PBEsol on r²SCAN+rVV10 geometries gives a free-standing (001) film of 4 cation layers cut from monoclinic (P21/c) Hf0.5Zr0.5O2 (Hf and Zr in alternate planes, with 2 H2O taken up on each face per 27 Å² cell) (remark: not checked against measurements) an energy with respect to the bulk monoclinic (P21/c) phase and isolated H₂O at 0 K of -57.7 meV per cation and a bulk energy of the parent phase with respect to monoclinic P21/c bulk of 0.1 meV per cation.

r²SCAN+rVV10 predicts that a freestanding HfO₂ membrane with (011) faces and 8 cation layers, derived from the antipolar orthorhombic Pbca polymorph (indexed on a 10.0 × 5.2 × 5.0 Å cell, with 3 H2O taken up on each face per 72 Å² cell) (remark: not checked against measurements) has an energy with respect to the bulk monoclinic (P21/c) phase and isolated H₂O at 0 K of 225.5 meV per cation and a bulk energy of the parent phase with respect to monoclinic P21/c bulk of 24.0 meV per cation.

one-shot HSE06 on r²SCAN+rVV10 orbitals and geometries gives a free-standing (001) film of 8 cation layers cut from monoclinic (P21/c) ZrO2 (with 2 H2O taken up on each face per 27 Å² cell) (remark: not checked against measurements) an energy with respect to the bulk monoclinic (P21/c) phase and isolated H₂O at 0 K of 5.2 meV per cation.